With r2SCAN meta-GGA, we obtain for SbFeO2F2 (space group No. 15) a magnetization M of 0.00 μ_B/atom.

Calculations on CuIn3 (space group No. 123) with MACE-MPA-0 (machine-learned potential) yield a formation energy from the elements of 0.06 eV per atom.

With PET-OMat-S (machine-learned potential), we obtain for Ge5C3 (space group No. 215) (+2% strain along [001], no Poisson relaxation) (remark: without LO-TO splitting) a highest phonon wavenumber at q = 0 (without LO–TO splitting) of 585 cm^-1.

With MACE-MPA-0 (machine-learned potential), we obtain for PtNi3Ge2Si2 (space group No. 6) (under uniaxial strain of +3% in the [001] direction) a V/N of 13.8 Å³/atom.

With GGA-PBE, we obtain for Ni2InSb (space group No. 71) (4 GPa) a unit cell dimension a of 4.480 angstrom, a length of lattice vector b of 4.481 angstrom, a c-axis lattice parameter of 6.340 angstrom, a density of 9.237 g/cc, a nearest-neighbor distance averaged over all atoms of 2.744 angstrom and a minimum first-shell distance around Ni of 2.744 angstrom.

Calculations on Ni2TlAl (space group No. 123) with MACE-MPA-0 (machine-learned potential) yield a frequency of the lowest Γ-point optical mode (negative values denote imaginary frequencies) of 22.90 cm^-1.

Calculations on Zn3InAlO6 (space group No. 160) with PBE+D3(BJ) yield a calculated energy gap of 0.39 eV.

With GGA-PBEsol, we obtain for RuFeAl2 (space group No. 123) (4 GPa) (remark: doubtful) a largest local spin magnetic moment μ_spin of 0.813 Bohr magnetons.